DFT-LDA run on HfNbCr2Al2C2 (P3m1) finished: DOS near EF (about ±0.2 eV) = 0.505 states/eV per atom
HSE06@PBE run on SnSb2Te4, sheet finished: theoretical Eg (direct) = 0.926 eV
SevenNet-0 (machine-learned potential) run on rock salt NbC (No. 225) finished: bulk elastic modulus = 295 GPa [experiment: bulk modulus = 296 GPa]
SevenNet-l3i5 (machine-learned potential) run on tetragonal IrCo2NiGe2 (No. 115) finished: bulk elastic modulus = 172 GPa
DFT (PBE) run on delafossite PdCoO2 (No. 166), ε_biax = +2% in the (0001) plane (remark: doubtful) finished: DOS near EF (about ±0.2 eV) = 0.156 states/eV per atom
DFT (PBE) run on Sc2In2AlGaN6 (Pm), +0.5% biaxial strain in the (010) plane finished: theoretical E_gap = 1.57 eV
HSE06@PBE run on tetragonal BaTe3 (No. 113), uniaxially strained by +1.2% along [100] finished: theoretical E_gap = 1.13 eV
revPBE run on orthorhombic CaCdSSe (No. 25) finished: shear modulus (VRH average) = 8.16 GPa, Young's modulus (Voigt–Reuss–Hill average) = 22.83 GPa, Voigt-Reuss-Hill Poisson ratio ν_VRH = 0.400, longitudinal wave speed cL in a polycrystal = 3.759 km/s, speed of sound (shear waves, polycrystal) = 1.538 km/s
DFT (PBE) run on orthorhombic HGaO2 (No. 31), with the lattice vectors of HAlO2 finished: mean NN distance = 1.357 Å, Ga-site bond length averaged over the 6 nearest neighbours = 1.958 Å
DFT (PBEsol) run on pyrochlore La2Ti2O7, (001) biaxial strain, ε∥ = +2%, ε⊥ = 0 finished: theoretical Eg (direct) = 2.735 eV [experiment: unstrained La2Ti2O7 (P21): optical gap = 4.0 eV]
rev-vdW-DF2 run on orthorhombic Cr2Cl3I3 (No. 38), with the lattice vectors of Ti2Cl3I3 finished: mean NN distance = 2.483 Å, Cr-site bond length averaged over the 8 nearest neighbours = 2.637 Å
GFN1-xTB (tight binding) run on zinc blende SiSn finished: empirical Vickers hardness estimate = 3.635 GPa, longitudinal wave speed cL in a polycrystal = 4.647 km/s, speed of sound (shear waves, polycrystal) = 2.329 km/s, Debye temperature from elastic wave velocities = 257.8 K